Simulation summary

Crystal; Space group; Case; Functional; Remark; Hf 4f binding energy shift with respect to the pristine bulk [eV]; Hf 4f BE shift due to initial-state effects, relative to the perfect lattice [eV]; Screening contribution to the Hf 4f binding-energy shift with respect to the pristine crystal [eV]
HfSiO4; I41/amd; Bi on Hf's site, charge -1, atom: Hf with 8 O at 2.09 to 2.36 Å, 3.6 Å from the defect; r²SCAN ΔSCF; "such values missed their lab check, which had only other elements; the frozen core may make Hf's shifts 10 to 20% too large"; -0.36; -0.35; -0.01